First-principles data

compound  symmetry  method  remark  formation energy [eV per atom]  experimental value
tetragonal Hf2ZrRh  No. 123  HSE  doubtful: it includes the strain energy of another functional's geometry  -0.5  -
monoclinic Cd2GeSiAs2P2  No. 5  r²SCAN  -  -0.2  -
tetragonal V4Si3GeS4  No. 121  TM  doubtful: it includes the strain energy of another functional's geometry  -0.6  -
B3 CaO  -  PBEsol+D3(BJ)  -  -3.0  CaO (cubic, Fm-3m): formation enthalpy -151.9 kcal/mol, or -3.294 eV/atom
trigonal Ti4W5  No. 164  r2SCAN+SOC  -  0.1  -
cubic HfAuGa  No. 216  GGA-PBEsol  -  -0.5  -
rhombohedral SrAu2Zn  No. 166  HSE  -  -0.6  -
NaLi2LaP2  P-3m1  PET-OMat-S+D3(BJ) (machine-learned potential)  -  -1.0  -
orthorhombic Ca2PtO4  No. 74  r²SCAN  -  -2.1  -
Hg3STeSe  Cc  r²SCAN  -  -0.2  -
AgLiCdO2  C2/m  MACE-MPA-0+D3(BJ) (machine-learned potential)  -  -1.0  -
ScAgZnAl  F-43m  GGA-PBEsol  -  -0.4  -